Simulation summary

Within r²SCAN, Au3CuBa2As4 (P-4m2) is found to have an intraband plasma frequency of 3.90 eV, a square root of the mean-square Fermi velocity of 5.57 ×10⁵ m/s, a product of resistivity and mean free path of 19.9 ×10⁻¹⁶ Ω m², a smallest principal plasma frequency of 1.98 eV, a maximum plasma frequency of 4.57 eV and a resistivity–mean free path product along the best axis of 14.9 ×10⁻¹⁶ Ω m².
Within r²SCAN, DyRh2Ge2 (I4/mmm) is found to have a maximum ρλ over the transport axes of 20.9 ×10⁻¹⁶ Ω m².
RhY3Te (P21/m) was studied in r²SCAN+rVV10, where its Y 4d PDOS per atom integrated over occupied states equals 2.0, its E_F-referenced center of mass of the occupied Y 4d partial DOS equals -2.01 eV, its Rh 4d PDOS per atom integrated over occupied states equals 8.4, its E_F-referenced center of mass of the occupied Rh 4d partial DOS equals -2.60 eV, its Te 5s PDOS per atom integrated over occupied states equals 1.7 and its E_F-referenced center of mass of the occupied Te 5s partial DOS equals -12.12 eV.
Fe5Ta4Ti (P4/mmm) was studied in r²SCAN, where its volume-normalized absorption cross section of a small nanosphere in water (400–700 nm) equals 10 μm²/μm³ and its volume-normalized absorption cross section of a small nanosphere in water (700–1350 nm) equals 4.8 μm²/μm³.
Within r²SCAN, Ca2SrF7 (C2/m) is found to have a hole eff. mass (27° from [10−1]) of 3.6 mₑ, a m_h* along [101] of 26 mₑ and a hole effective mass along b of 43 mₑ.
Within r²SCAN+rVV10, ScCuTlSe3 (P21/m) is found to have a mean ε2 over 800–2500 nm (interband only, no Drude term) of 7.2.
Pt3CoV (C2/c) was studied in r²SCAN, where its cell volume per atom equals 14.1 Å³ per atom.
Within r²SCAN, Pd12La3Ca (P4/mmm) is found to have a heat of formation of -0.75 eV per atom.